hexagonal ScIn₂ (P6/mmm) was studied in OFR2, where its formation energy from the elements equals -0.35 eV atom⁻¹.
Within WC, orthorhombic Pb₃Si₂C₃ (Fmm2) (remark: doubtful: it includes the strain energy of another functional's geometry) is found to have a formation energy from the elements of 0.79 eV atom⁻¹.
Within SevenNet-l3i5 (machine-learned potential), trigonal SnGe₂O₆ (P3̄1m) is found to have a formation energy from the elements of -1.60 eV atom⁻¹.
orthorhombic Mn₃Fe₂NiAl₆ (Cmmm) was studied in MACE-MPA-0 (machine-learned potential), where its formation energy from the elements equals -0.37 eV atom⁻¹.